Computed values

formula; symmetry; system; theory; remark; result
(110) ZnF₂ surface; -; reaction Zn* + 2 F* + 2 Htfac(g) → Zn vacancy + Zn(tfac)2(g) + 2 HF(g) (tfac = trifluoroacetylacetonate) at a top Zn atom (originally bonded to 5 F), cell area 1.65 nm²; ωB97M-V//r2SCAN+rVV10; r2SCAN+rVV10 missed its lab check on which materials etch; overall energy of reaction per atom etched 2.62 eV
Al(CH₂CHCH₂)(C₂H₅) on Al-terminated NiAl(100); -; -; r2SCAN+rVV10//rev-vdW-DF2; "the same calculation in rev-vdW-DF2 missed its lab check; some starts fell apart, so it may be short-lived"; E_f [reference phases: Al(s), CH₄(g), H₂(g)] 2.61 eV
cleavage of SiH₃Cl* into SiH₃* + Cl* on a Mo₃Si(110) slab terminated by Si and pre-covered by 3.7 N(CH₃)₂ per nm²; -; A = 1.35 nm²; optB88-vdW//rev-vdW-DF2; "not checked against measurements; an adsorbed state may be short-lived; the layer rearranges into a higher form than its reference, and a lower one may exist; the search may have missed a lower arrangement of the layer"; ΔE of reaction with adsorbates at infinite separation 0.24 eV
alpha-quartz SiO2; P3221; Hf on Si's site next to Mg on Si's site, charge -1, spin 1/2, about C1 symmetry, nucleus: Si with 4 O at 1.58 to 1.62 Å, 4.99 Å from the atom with the most spin; HSE06; HSE06, which gave the structure, may spread the hole too far; Voronoi spin population of the atom 0.000 electrons
InGaZnO4 (R3m) with W on 4% of the Ga sites (4.9×10²⁰ cm⁻³); -; crystal with Ga and Zn in separate layers, periodic array of neutral dopants, at the undoped r2SCAN lattice, site symmetry 3m, no spin-orbit coupling; r2SCAN; "the same calculation in HSE06 missed its lab check; another form is close in energy, and other methods may prefer it"; "optical effective mass along the c axis (undoped host, rigid bands, same electron concentration) 0.355 m_0; optical effective mass normal to c of the undoped host at the same electron density in the rigid-band approximation 0.354 m_0"
ordered Hf₀.₅Zr₀.₅O₂; Pc; carbon-aluminum pair (C_O–Al_Zr), polar orthorhombic phase, Hf and Zr in alternate (001) planes, charge 0, spin 1/2, on the O site with 1 Hf and 2 Zr at a mean 2.11 Å, about C1 symmetry, nucleus: Al with 3 O at 1.77 to 1.85 Å and 1 C at 1.94 Å, part of the defect, 1.94 Å from the atom with the most spin; r2SCAN on HSE06 geometries; the isotropic part lacks core polarization; "²⁷Al isotropic hyperfine coupling constant -54.4 MHz; b(²⁷Al) = (A∥ − A_iso)/2 1.96 MHz"
short-circuited TiN(111)/Al₀.₆₇Sc₀.₃₃N(0001)/TiN(111) capacitor with a wurtzite film and Ti-terminated electrodes; -; 8 cation planes thick, ordered alloy with zigzag chains of the rarer cation, rock-salt TiN strained to fit the film, single domain, with Ga in place of all the outermost cations at its top interface, polarized toward the top interface; PBEsol on r2SCAN+rVV10 geometries; "not checked against measurements; the electrode is strained by up to 5.6%; an interface reacted"; out-of-plane electric field E_film (negative if opposed to the polarization P) 0.4 MV/cm
AlCl2I adsorbed on Al/Cu-terminated η2-CuAl(001) (axes b < c < a); -; -; rev-vdW-DF2; -; "ΔZPE_ads 0.01 eV; net atoms-in-molecules (AIM) charge of the adsorbate -0.48 e; ΔΦ_ads at an area of 1.23 nm² per adsorbate 0.64 eV; largest harmonic frequency of the adsorbed species 384 1/cm"
a shorted capacitor of wurtzite GaN (0001) between SrO-ended SrVO3(001) electrodes; -; 8 cation planes thick, cubic perovskite SrVO3 strained to fit the film, abrupt single-domain model; RPBE on r2SCAN+rVV10 geometries; "not checked against measurements; an electrode reconstructed; sensitive to spin; carriers spilled into the film in r2SCAN+rVV10, so barriers and fields reflect a pinned band edge, not the interface"; out-of-plane electric field E_film (negative if opposed to the polarization P) -15.5 MV/cm
rhombohedral lanthanum aluminate; R3̄c; hydrogen-magnesium pair (Hᵢ–Mg_Al), charge 0, C1 symmetry, local vibrational mode: the 3rd highest of 4, a bend or wag of H across its bond to O; r2SCAN; may depend on the cell's size and k-points; "wave number within the harmonic approximation 1163 1/cm; harmonic LVM frequency ω after D-for-H substitution at the defect 839 1/cm"
gas-phase protolysis TaH3Cp2 + CH3OH → TaH2(CH3O)Cp2 + H2; -; -; ωB97X-D3(BJ); -; "Ta-O bond length in the first product (bond formed by the reaction) 2.02 Å; Mayer bond index for the Ta-O bond formed in the first product 0.90; Hirshfeld atomic charge of tantalum in product 1 0.41 e; length of the hydrogen–hydrogen bond formed in the second reaction product 0.76 Å; Mayer bond index for the second product's new H-H bond 1.00"
a shorted capacitor of wurtzite AlN (0001) between Ti-ended TiN(111) electrodes; -; 8 cation planes thick, rock-salt TiN strained to fit the film, abrupt single-domain model, with 1/3 N added for each outermost cation at its top interface, polarized toward the top interface, planes counted from the interface that the polarization points away from; r2SCAN+rVV10; not checked against measurements; "polar cation–anion off-centring along the film normal in cation layer 7 0.60 Å; polar cation–anion off-centring along the film normal in cation layer 8 0.62 Å"
aqueous conversion of [CoBr(H2O)5]²⁺ (octahedral, singlet) to [CoBr(H2O)5]²⁺ (octahedral, quintet); -; -; r2SCAN-D4/SMD//B3LYP-D4 with no outer waters; "not checked against measurements; a species may have a lower form"; ΔG°(25 °C) 11.8 kJ mol⁻¹
La atom inserted into amorphous ZrSiO₄; -; charge state +3, EF at midgap, averaged over the lowest-energy site of each cell; DD-PBE0 on r2SCAN geometries; "not checked against measurements; a learned potential made the glass"; solution energy relative to an isolated La atom -10.32 eV
Ge–Ge bond scission by HF₂⁻ in water for the germanium model cluster Ge(OH)₂F–GeH₃; -; explicit solvation by 3 further H2O, 1 mol dm⁻³ etchant, by an associative mechanism; ωB97M-V/SMD//B3LYP-D4; this method missed its lab check; "electronic energy ΔE of the prereaction complex referenced to the free reactants -48.3 kJ mol⁻¹; relative electronic energy of the first intermediate (adduct, separated reactants = 0) -60.4 kJ mol⁻¹; electronic energy of the second transition state relative to the separated reactants (Ge-F forms and 2 H transfers) -3.8 kJ/mol; ΔEel(separated reactants → adduct IM2) -46.3 kJ mol⁻¹; electronic energy of the third transition state relative to the separated reactants (Ge-Ge breaks) 68.9 kJ/mol; relative electronic energy of intermediate 3 (bond cleaved, new group bound to the central atom) vs. separated reactants 53.4 kJ mol⁻¹"
hafnium disilicide; Cmcm; suspended 0.58 nm diameter [001]-oriented nanowire, 6-atom Hf₂Si₄ repeat unit, axial transport at 300 K; RPBE on rescaled r2SCAN geometries; "not checked against measurements; a lower magnetic state may have been missed"; "ballistic electrical conductance for a chemical potential shift of -0.2 eV 3.22 G₀; ballistic electrical conductance for a chemical potential shift of -0.1 eV 4.92 G₀; ballistic electrical conductance for a chemical potential shift of +0.1 eV 5.00 G₀; ballistic electrical conductance for a chemical potential shift of +0.2 eV 4.94 G₀"